Computed values

Re$_2$FeGe$_5$ (space group No. 118) by r2SCAN meta-GGA → magnetic moment per atom 0.0 Bohr magnetons per atom
SrMg$_5$ (space group No. 191) by r2SCAN meta-GGA → magnetic moment per atom 0.0 Bohr magnetons per atom
V12Ge3P (space group Pmmm) by r2SCAN meta-GGA (remark: the magnetic order is undecided) → magnetic moment per atom 0.0 Bohr magnetons per atom
U2Re3Si5 (space group P4/mnc) by r2SCAN meta-GGA → magnetic moment per atom 0.0 Bohr magnetons per atom
Dy$_2$AuBi$_4$ (space group No. 115) by r²SCAN+rVV10 (remark: 4f moments left out) → magnetic moment per atom 0.0 Bohr magnetons per atom
Sc$_2$SiSe (space group No. 63) by r2SCAN meta-GGA → magnetic moment per atom 0.0 Bohr magnetons per atom
half-Heusler TiPtSn by r²SCANh → magnetic moment per atom 0.0 Bohr magnetons per atom
GdIrGe (space group No. 62) by r2SCAN meta-GGA → magnetic moment per atom 0.0 Bohr magnetons per atom
Ti$_3$VO$_8$ (space group No. 21) by r²SCAN+U (remark: the magnetic order is undecided) → magnetic moment per atom 0.1 Bohr magnetons per atom
TbMn$_6$Ge$_6$ (space group No. 191) by r2SCAN meta-GGA (remark: 4f moments left out) → magnetic moment per atom 0.0 Bohr magnetons per atom
ScTe$_5$ (space group No. 63) by r²SCAN+rVV10 → magnetic moment per atom 0.0 Bohr magnetons per atom
Lu$_2$In (space group No. 194) by r2SCAN meta-GGA (remark: the magnetic order is undecided) → magnetic moment per atom 0.1 Bohr magnetons per atom
Cs2Y2Sb2Se9 (space group C2/m) by r²SCAN+rVV10 → magnetic moment per atom 0.0 Bohr magnetons per atom
MnAsSe$_4$ (space group No. 12) by r²SCAN+rVV10 → magnetic moment per atom 0.4 Bohr magnetons per atom
Cu$_3$As (space group No. 59) by r2SCAN meta-GGA → magnetic moment per atom 0.0 Bohr magnetons per atom
Ga$_2$ZrO$_5$ (space group No. 63) by r2SCAN meta-GGA → magnetic moment per atom 0.0 Bohr magnetons per atom
Sr2MgGe2O7 (space group P-421m) by HSE06 hybrid DFT → magnetic moment per atom 0.0 Bohr magnetons per atom
MnSb$_2$Se$_4$ (space group No. 12) by r²SCAN+rVV10 → magnetic moment per atom 0.0 Bohr magnetons per atom
Ba$_3$Bi$_5$ (space group No. 63) by r²SCAN+rVV10 → magnetic moment per atom 0.0 Bohr magnetons per atom
CdAlAsSe (space group No. 31) by r2SCAN meta-GGA → magnetic moment per atom 0.0 Bohr magnetons per atom
MgZn$_2$As$_2$ (space group No. 164) by HSE06+D3 → magnetic moment per atom 0.0 Bohr magnetons per atom
La$_8$Ti$_8$NbSb$_7$O$_{48}$ (space group No. 149) by HSE06 hybrid DFT → magnetic moment per atom 0.0 Bohr magnetons per atom
LiBiO$_3$ (space group No. 148) by HSE06 hybrid DFT → magnetic moment per atom 0.0 Bohr magnetons per atom
PdIn31Sn16Se16 (space group P2) by r²SCAN+rVV10 → magnetic moment per atom 0.0 Bohr magnetons per atom
Sc$_5$Zr$_4$N$_{10}$ (space group No. 12) by r2SCAN meta-GGA → magnetic moment per atom 0.0 Bohr magnetons per atom
CsDySe3Zn (space group Cmcm, no. 63) by r2SCAN meta-GGA (remark: 4f moments left out) → magnetic moment per atom 0.0 Bohr magnetons per atom
Ba$_8$Sr$_8$HfTi$_{15}$O$_{48}$ (space group No. 44) by r²SCANh → magnetic moment per atom 0.0 Bohr magnetons per atom
Ti8C3N (space group P63mc) by r2SCAN meta-GGA → magnetic moment per atom 0.0 Bohr magnetons per atom
Er$_3$Mg$_4$ (space group No. 139) by r2SCAN meta-GGA (remark: 4f moments left out) → magnetic moment per atom 0.0 Bohr magnetons per atom
1T''-VTe$_2$ by r²SCAN+rVV10 (remark: the magnetic order is undecided) → magnetic moment per atom 0.5 Bohr magnetons per atom
double perovskite Cs$_2$NaTbCl$_6$ by r²SCAN+rVV10 (remark: 4f moments left out) → magnetic moment per atom 0.0 Bohr magnetons per atom
Sr$_2$InAl$_3$ (space group No. 8) by r2SCAN meta-GGA → magnetic moment per atom 0.0 Bohr magnetons per atom